DFT results

Formula, Symmetry, Case, Theory, Remark, Result
ZnInAl2AsSe4, P1, -, r²SCAN+rVV10, -, shear modulus 26 GPa; Young's modulus 65 GPa
CuNbNi2, #139, "(101)-oriented surface, non-spin-polarized", r2SCAN, -, surface energy 2.38 J/m²
Cu2GeSTe2, #44, -, r2SCAN, -, shear modulus 26 GPa; Young's modulus 69 GPa
Ag3NbS4, #218, -, r²SCAN+rVV10, -, calculated least direct gap 0.59 eV
Mo2O3, R-3c, -, r²SCAN+U, -, bulk modulus 196 GPa
PbHg10RuSe4S8, P1, (10-3) surface, r²SCAN+rVV10, may be polar, surface energy 0.44 J/m²
ScAsS3, Pnma, -, HSE06, -, calculated least direct gap 1.49 eV; calculated band gap with spin-orbit coupling 1.49 eV; density 2.98 g/cm³; energy above competing phases 51 meV/atom
vanadium arsenide, #109, -, r²SCAN+rVV10, -, volume 15.0 Å³ per atom
Hg36O35(O3), P1, -, HSE06, -, formation energy -0.25 eV per atom
Ba7F48Ir8Mg, #2, -, r2SCAN, -, formation energy -2.66 eV per atom
GaS18Se6TaW11, #193, -, r²SCAN+rVV10, -, shear modulus 30 GPa; Young's modulus 73 GPa
Co3S4Se, #160, "(0001)-oriented surface, slab: large", RPBE, -, adsorption energy of O by RPBE 2.36 eV; adsorption energy of OOH by RPBE 4.90 eV; adsorption energy of O less that of OOH by RPBE -2.53 eV
Cu3I4Li, #62, interstitial H atom (H_i), "r²SCAN, against HSE06's band edges", -, "defect's donor level, below the conduction-band bottom 2.85 eV; defect's acceptor level, above the valence-band top 1.16 eV; defect's deepest level, from the nearer band edge 1.16 eV; formation energy of interstitial H⁺ at the valence-band top 1.38 eV"
AgPS3, #12, -, r²SCAN+rVV10, -, density 3.72 g/cm³; energy above competing phases -1 meV/atom; cohesive energy 3.43 eV/atom
ordered Hf0.8Zr0.2Ni3, #123, -, r2SCAN, -, magnetic moment 0.00 μB per atom
LiSr2Mg2ScN4, P21, -, HSE06, -, calculated least direct gap 2.89 eV; calculated band gap with spin-orbit coupling 2.77 eV
Ag16Cd7Se24Si8TcTe8, #8, -, r2SCAN, -, density 5.53 g/cm³; energy above competing phases 86 meV/atom; cohesive energy 3.08 eV/atom
Co2MnSi2, #164, (0001)-oriented surface, r2SCAN, -, work function 5.02 eV
B13Be2Y, #12, -, r²SCAN+rVV10, -, density 3.23 g/cm³; energy above competing phases 141 meV/atom; cohesive energy 6.01 eV/atom; states at Fermi level 0.06 per eV per atom
CrAs, P63/mmc, (10-10) surface, RPBE, -, adsorption energy of N by RPBE 0.14 eV
Se3Te6TlZn8, #1, -, r²SCAN+rVV10, -, formation energy -0.54 eV per atom
AsCsGe3La8O9Zn4, #11, -, r2SCAN, -, bulk modulus 79 GPa
Ag4O4STe, #198, -, HSE06, -, formation energy -0.73 eV per atom
Rh2Ti2V2N3, P-3m1, -, OFR2, -, volume 10.7 Å³ per atom